Simulation summary

- Al0.67Sc0.33N, layered hexagonal, buckling suppressed by constraint, cation-site dopants Ca (4.17%) and Ti (4.17%), stress-free, one quasi-random Al28Sc16Ti2Ca2N48 cell: GGA-PBEsol (remark: not checked against measurements) relative energy with respect to the wurtzite phase 24.7 meV per formula unit
- ZnS:Mg (33.3 cat%), layered hexagonal structure with the layers fixed flat, stress-free, one quasi-random Zn32Mg16S48 cell: LDA (remark: not checked against measurements) relative energy with respect to the wurtzite phase 247.6 meV per formula unit
- rock salt-type AlN:Be,Si (4.17% Be, 4.17% Si, relative to all cations), stress-free, one quasi-random Al44Be2Si2N48 cell: GGA-PBEsol (remark: the same calculation in r2SCAN+rVV10 missed its lab check) relative energy with respect to the wurtzite phase 255.3 meV per formula unit
- layered hexagonal (held flat) GaN with Zn on 8.33% of the cation sites and Sn on 8.33% of the cation sites, stress-free, one quasi-random Ga40Zn4Sn4N48 cell: GGA-PBEsol (remark: not checked against measurements) relative energy with respect to the wurtzite phase 405.1 meV per formula unit
- zinc blende ZnO with Li on 8.33% of the cation sites and Sc on 8.33% of the cation sites, stress-free, one quasi-random Zn40Li4Sc4O48 cell: HSE06 on r2SCAN+rVV10 geometries (remark: not checked against measurements) relative energy with respect to the wurtzite phase 17.7 meV per formula unit
- ZB AlN containing 16.7% indium and 16.7% yttrium (cation basis), stress-free, one quasi-random Al32In8Y8N48 cell: r2SCAN+rVV10 (remark: not checked against measurements) relative energy with respect to the wurtzite phase 48.6 meV per formula unit
- rock salt-type GaN:Li,P (8.33% Li, 8.33% P, relative to all cations), stress-free, one quasi-random Ga40Li4P4N48 cell: LDA (remark: the same calculation in r2SCAN+rVV10 missed its lab check) relative energy with respect to the wurtzite phase 620.9 meV per formula unit
- AlN, layered hexagonal, buckling suppressed by constraint, cation-site dopants Ga (4.17%) and Y (4.17%), stress-free, one quasi-random Al44Ga2Y2N48 cell: r2SCAN+rVV10 (remark: not checked against measurements) relative energy with respect to the wurtzite phase 235.1 meV per formula unit